DFT results

- As4 Ca2 Cu3 Ni1 (space group No. 115): GGA-PBEsol mean density of states in a window of roughly ±0.4 eV centred on EF 0.384 states/eV per atom
- C4 Hf4 Mo1 N2 Nb1 (space group No. 5): HISS+SOC mean density of states in a window of roughly ±0.4 eV centred on EF 0.220 states/eV per atom